{"formula": "TaCu₂", "sg": "No. 63", "xc": "PET-OMat-S (machine-learned potential)", "formation energy from the elements [eV per atom]": 0.1}
{"formula": "Ti₂Sn₃S₆Se₄", "sg": "No. 156", "xc": "PET-OMat-S+D3(BJ) (machine-learned potential)", "formation energy from the elements [eV per atom]": -0.8}
{"formula": "CdY2GaO", "sg": "P4/mmm", "xc": "MACE-MPA-0 (machine-learned potential)", "formation energy from the elements [eV per atom]": -1.2}
{"formula": "Sr2CaCoS6", "sg": "P21/c", "xc": "PET-OMat-S (machine-learned potential)", "formation energy from the elements [eV per atom]": -1.2}
{"formula": "BaAgCuSe₂", "sg": "No. 67", "xc": "HSE06", "formation energy from the elements [eV per atom]": -1.0}
{"formula": "Ag₂CdSiS₄", "sg": "No. 31", "xc": "PET-OMAD-S (machine-learned potential)", "formation energy from the elements [eV per atom]": -0.5}
{"formula": "Zn3Hg2SeTe4", "sg": "R3m", "xc": "HSE06", "formation energy from the elements [eV per atom]": -0.5}
{"formula": "Y₅Ti₃N₈", "sg": "No. 139", "case": "ordered C2/m structure with 58% unlike-atom pairs", "xc": "LDA", "remark": "doubtful: it includes the strain energy of another functional's geometry", "formation energy from the elements [eV per atom]": -1.9}
{"formula": "La4Zr3TiBi2Sb2", "sg": "C2", "xc": "PBEsol", "formation energy from the elements [eV per atom]": -0.7}
{"formula": "HgZn3S2Se2", "sg": "R3m", "xc": "PBEsol", "formation energy from the elements [eV per atom]": -0.6}
{"formula": "C₁₁H₂₄Cl₆Al₂Te₂", "sg": "No. 2", "xc": "mBEEF", "remark": "doubtful: it includes the strain energy of another functional's geometry", "formation energy from the elements [eV per atom]": -0.5}
{"formula": "SrZnTi₂N₄", "sg": "No. 99", "xc": "MACE-MPA-0+D3(BJ) (machine-learned potential)", "formation energy from the elements [eV per atom]": -1.1}
{"formula": "Li₂Al₂SiS₆", "sg": "No. 9", "xc": "SevenNet-0 (machine-learned potential)", "formation energy from the elements [eV per atom]": -1.1}
{"formula": "FeCd₂SeTe₂", "sg": "No. 12", "xc": "MACE-MPA-0 (machine-learned potential)", "formation energy from the elements [eV per atom]": -0.1}
{"formula": "Ti₃Cu", "sg": "No. 221", "xc": "PBEsol", "formation energy from the elements [eV per atom]": 0.0}
{"formula": "Rh₂Al₂Sn", "sg": "No. 164", "xc": "PBEsol", "formation energy from the elements [eV per atom]": -0.6}
{"formula": "ZrCo₄Al₅", "sg": "No. 123", "xc": "LAK", "remark": "doubtful: it includes the strain energy of another functional's geometry", "formation energy from the elements [eV per atom]": -0.4}
{"formula": "Ti₂ZrSe₄Te₂", "sg": "No. 164", "xc": "r2SCAN", "remark": "doubtful: it includes the strain energy of another functional's geometry", "formation energy from the elements [eV per atom]": -1.2}
{"formula": "Zn₃NbAu₄", "sg": "No. 123", "xc": "LDA", "remark": "doubtful: it includes the strain energy of another functional's geometry", "formation energy from the elements [eV per atom]": -0.2}
{"formula": "MgSc3Ni2", "sg": "P4/mmm", "xc": "TPSS", "remark": "doubtful: it includes the strain energy of another functional's geometry", "formation energy from the elements [eV per atom]": -0.3}
{"formula": "LuLa₃O", "sg": "No. 221", "xc": "MACE-MPA-0 (machine-learned potential)", "formation energy from the elements [eV per atom]": -1.2}
{"formula": "ZrNb₃N₄", "sg": "No. 221", "xc": "PET-MAD-S 1.6 (machine-learned potential)", "formation energy from the elements [eV per atom]": -1.3}
{"formula": "Na₂Cd₂GeSn", "sg": "No. 187", "xc": "PBEsol+SOC", "formation energy from the elements [eV per atom]": -0.1}
{"formula": "GdCN₂F", "sg": "No. 63", "xc": "PBEsol", "formation energy from the elements [eV per atom]": -1.7}